cubic strontium metagermanate was studied in r2SCAN (on a learned potential's structures, which DFT didn't relax again where its forces were small, with any size correction from that potential's own relaxations), where its lowest energy barrier for long-range migration of interstitial Cu equals 0.995 eV.
Ca2BiScO6 [P21/c] was studied in r2SCAN (on a learned potential's structures, which DFT didn't relax again where its forces were small, with any size correction from that potential's own relaxations), where its lowest energy barrier for long-range migration of interstitial Cu equals 0.554 eV.